Calculated properties

crystal & symmetry & case & experimental value & functional & remark & result \\
\hline
Sn2PtPd2 (100) surface & Cmc2_1 & 6.5 Å film & - & r²SCAN & - & γ_surf 1.16 J m⁻² \\
CuF3 & Im-3 & Pt incorporated on the Cu sublattice (Pt_{Cu}), 1 in 8 & - & r²SCAN & doubtful & substitution energy E_sub -0.67 eV \\
In8Cu2Li2As3PS8 & Pm & - & - & HSE06 & - & computed band gap 1.11 eV \\
Ga2PAs & Pca21 & (100) surface, 10.2 Å film & GaP0.5As0.5 (alloy, F-43m): smallest direct gap = 2.04 eV (polycrystal, 1e+17 carriers per cm³, 300 K, electroreflectance) & GLLB-SC & - & computed smallest direct gap 1.577 eV \\
PdBaGe (110) surface & P2_13 & 14.3 Å film & - & r²SCAN & - & N(E) within ~0.2 eV of EF 0.348 states/eV per atom \\
Si2CSn (100) surface & Fmm2 & 9.2 Å film & - & vdW-DF2 & - & computed smallest direct gap 0.737 eV \\
Cd4SSe2Te & I-42m & - & - & HSE06 & - & computed smallest direct gap 1.509 eV \\
C40 NbSi2 (11-20) surface & - & 6.4 Å film & - & LDA & doubtful: it includes the strain energy of another functional's geometry & γ_surf 2.43 J m⁻² \\
BiY4Te3 & Cmmm & - & - & WC & - & N(E) within ~0.4 eV of EF 0.508 states/eV per atom \\
TcCs2Br6 (110) surface & Fm-3m & 7.4 Å film & - & PET-OMat-S (machine-learned potential) & - & γ_surf 0.05 J m⁻² \\
Cu3Pt3Ti2 & R32 & Zn incorporated on the Pt sublattice (Zn_{Pt}), 1 in 12 & - & PBEsol & - & N(E) within ~0.4 eV of EF 0.331 states/eV per atom \\
MgPb5TeSe3S2 & I4mm & - & - & r²SCAN & - & average electron effective mass 0.21 m₀ \\
Al4CuNi2 & Cm & - & - & PBEsol & - & lattice parameter c 14.09 Å; ρ 5.250 g/cm3; mean NN distance 2.489 Å; mean Ni–neighbor distance (12 nearest neighbors) 2.607 Å \\
Mg2Mo3O8 & P63mc & V substituting for Mo, 1 in 6 & - & DSH & doubtful: the cells may differ in a second way, such as a distortion that only some of them made, so their differences needn't come from the stated change & computed largest spacing between adjacent energy levels near the Fermi level 1.427 eV; computed E_gap (HOMO-LUMO) 1.427 eV \\
Ta4Nb3VC8 & P2/m & neutral Ta vacancy (site 1 of 3), 32-atom cell & - & HSE06 & - & N(E) within ~0.4 eV of EF 0.298 states/eV per atom \\
ZnTi2Sb3 & P-4m2 & Au incorporated on the Zn sublattice (Au_{Zn}), 1 in 4 & - & PBEsol & - & substitution energy E_sub 0.05 eV \\
PbLiCsSe2 (110) surface & C2/m & 8.6 Å film & - & HSE06 & - & EA 1.63 eV \\
ZrNbIr10 & C2/m & - & - & PBEsol+DMFT & - & maximum dynamically screened moment of a d shell in the paramagnetic state 0.000 Bohr magnetons; instantaneous d-shell moment (maximum over sites) 1.687 Bohr magnetons; m*/m_band 1.003 \\
BaGaSnSb3 & P21/m & (010) surface, 9.0 Å film & - & HSE06 & doubtful: the gap is so narrow that the bands may be crossed or inverted & computed band gap 0.06 eV \\
AgYSrSSe2 (110) surface & Cmcm & 3.9 Å film & - & r2SCAN+rVV10 & - & VBM depth below vacuum 4.98 eV \\
CuNiCo (100) surface & P4/nmm & 4.9 Å film & - & PBEsol & - & net magnetization 0.77 μB/atom \\
NiCo2VSi5 (100) surface & Imm2 & 7.5 Å film & - & LDA & - & vacuum work function 4.78 eV \\
AlGa2CuSr (100) surface & I-4m2 & 4.2 Å film & - & HSE06 & doubtful: it includes the strain energy of another functional's geometry & γ_surf 0.96 J m⁻² \\
Zn4MgSe4Te (010) surface & Cm & 8.2 Å film & - & HISS & - & computed band gap 3.36 eV \\